When Cu₃O₄Si in #121 is calculated with r2SCAN+U, the total magnetic moment per atom is 0.00 μB/atom.

When Al₃FeMn₂ in #123 is calculated with DFT (PBEsol), the E_f is -0.24 eV atom⁻¹.

When MoN₃Y in #161 is calculated with r2SCAN meta-GGA, the average volume per atom is 12.4 A^3/atom.

We ran RPBE on Se₃SrZr in #62 (compare: mixture) and found that its RPBE equilibrium volume is 27.58 A^3/atom and its formation energy computed using the RPBE functional is -1.538 eV atom⁻¹.